Calculated properties

Crystal; Space group; Theory; Remark; Formation enthalpy [eV per atom]
InAlO3; R3; r2SCAN meta-GGA; doubtful: it includes the strain energy of another functional's geometry; -2.5
AlAs₄Ga₃InSb; Cm, monoclinic; MACE-MPA-0 (machine-learned potential); -; -0.3
Cs3CoGe4; Pmmn; DFT (PBE); -; -0.1
HfTiGe2O8; I-4; AM05; doubtful: it includes the strain energy of another functional's geometry; -2.4
Ag₃Cu₃Sn₂; Pm, monoclinic; r2SCAN meta-GGA; doubtful: it includes the strain energy of another functional's geometry; 0.1
orthorhombic Ba₂In₂O₅; -; DFT (PBEsol); -; -2.1
Ge₂MgO₆Zn; Cm, monoclinic; DFT (PBEsol); -; -1.9
Mn3Co3Ge2; Amm2; PET-OMat-S (machine-learned potential); -; -0.1
MnReS₄; P2/m, monoclinic; LAK; doubtful: it includes the strain energy of another functional's geometry; -0.3
ordered NbAs₀.₅P₀.₅; Cc, monoclinic; SCAN; doubtful: it includes the strain energy of another functional's geometry; -0.9
AlAs₂Ga₂Sb; I4̄m2, tetragonal; PBE+D4; -; -0.3
HfO₆Pb₂Ti; P4/mmm, tetragonal; DFT (PBE); -; -2.3
HgMg₂SeTe₂; P3m1, trigonal; r2SCAN meta-GGA; doubtful: it includes the strain energy of another functional's geometry; -0.9
AgAl₅Se₈; F4̄3m, cubic; PET-MAD-S 1.6 (machine-learned potential); -; -0.9
C₂SiTa; P6₃mc, hexagonal; DFT (PBE); doubtful: it includes the strain energy of another functional's geometry; 0.1
AgIn₂LiS₄; I4̄, tetragonal; PET-OMAD-S (machine-learned potential); -; -0.7
Pb₄S₇SeZn₄; Cm, monoclinic; PET-OMat-S (machine-learned potential); -; -0.6
alpha-AlC₂Ti₃; -; DFT (PBE); -; -0.8
Mg3SeTe2; C2/m; DFT (PBEsol); -; -0.9
CoGeSi₃Ti; C2, monoclinic; SevenNet-l3i5 (machine-learned potential); -; -0.2
SSeSn₂Te₂; P3m1, trigonal; DFT (PBE); doubtful: it includes the strain energy of another functional's geometry; -0.2
InAlSb2; R3m; DFT (PBEsol); -; -0.1
GaO₅ScSn; P2/m, monoclinic; LAK; doubtful: it includes the strain energy of another functional's geometry; -2.7
LaTaO4; C2/m; MACE-MPA-0 (machine-learned potential); -; -3.3